Q: What does PBEsol ΔSCF on r2SCAN geometries give for C_Si–H_i in β-N4Si3 (charge -3, atom: N with 1 C at 1.53 Å and 2 Si at 1.69 to 1.74 Å, 1.5 Å from the defect) (remark: such values missed their lab check)?
A: The N 1s core-level shift relative to the same site in the perfect crystal is -1.23 eV and the N 1s core-level shift with respect to the site-averaged pristine bulk value is -1.52 eV.